First-principles data

According to r2SCAN meta-GGA, a Bi2Sn2Sr(01-18) slab (R-3m, No. 166) has an E_vac − E_F of 3.93 eV.
At the r2SCAN meta-GGA level, a BIr6Zn2(110) slab (Fm-3m, No. 225) shows an E_vac − E_F of 4.97 eV.
According to r2SCAN+rVV10, the (211) surface of AgTe3 (Im-3m) has an E_vac − E_F of 4.81 eV.
At the r2SCAN meta-GGA level, a Cu3Ti-type Cu3Sn(211) slab shows an E_vac − E_F of 4.61 eV.
According to r2SCAN meta-GGA, the (510) surface of Sr3La4C14 (Immm) has an E_vac − E_F of 2.32 eV.
At the r2SCAN meta-GGA level, the (010) surface of PtGeO4 (Cmmm) shows an E_vac − E_F of 6.69 eV.
According to r2SCAN meta-GGA, the (010) surface of ZnCr2N3 (Immm) has an E_vac − E_F of 4.48 eV.
Experimentally, Mo3O8Zn2 (P63mc) has a work function of 4.6 eV (n-type, polycrystalline film, UPS). According to r2SCAN meta-GGA, a Mo3O8Zn2(10-10) slab (P6_3mc, No. 186) has an E_vac − E_F of 4.10 eV.
At the r2SCAN meta-GGA level, a SbScTe(101) slab (P4/nmm, No. 129) shows an E_vac − E_F of 4.90 eV.
At the r2SCAN meta-GGA level, the (101) surface of Sc4ZrAu5 (P4/m) shows an E_vac − E_F of 3.42 eV.
According to r2SCAN meta-GGA, the (11-20) surface of Ni2Be2P (P3m1) (no spin) has an E_vac − E_F of 4.91 eV.
At the r2SCAN meta-GGA level, a BNi4Si(101) slab (P4/nbm, No. 125) (no spin) shows an E_vac − E_F of 4.88 eV.
According to DFT (PBEsol), an AlOs2Ti(221) slab (Fm-3m, No. 225) has an E_vac − E_F of 4.51 eV.
At the r2SCAN meta-GGA level, a Fe3Zn(111) slab (Fm-3m, No. 225) shows an E_vac − E_F of 4.14 eV.
At the r2SCAN meta-GGA level, the (110) surface of Dy3PbC (Pm-3m) shows an E_vac − E_F of 2.69 eV.
At the r2SCAN meta-GGA level, a MoTa(010) slab (Imma, No. 74) shows an E_vac − E_F of 4.62 eV.